{"compound": "Nb2O10SbTa", "space_group": "Pm", "method": "MACE-MPA-0 (machine-learned potential)", "atomic volume [Å^3/atom]": 14.4}
{"compound": "CuO7V2Zn", "space_group": "C2", "method": "PBE+U", "atomic volume [Å^3/atom]": 14.1}
{"compound": "O9Pb3Ti2Zr", "space_group": "P4mm", "system": "under biaxial strain of -1.5% in the (001) plane", "method": "PBEsol", "hole conductivity effective mass (directional harmonic mean) [m0]": 0.486, "ΔE vs. the undeformed cell [meV per atom]": 2.721, "average in-plane stress (tensile positive) [GPa]": -2.099}
{"compound": "MnPS3", "space_group": "C2/m", "system": "+0.8% biaxial strain in the (001) plane", "method": "rev-vdW-DF2", "net magnetic moment μ [μB/atom]": 0.00}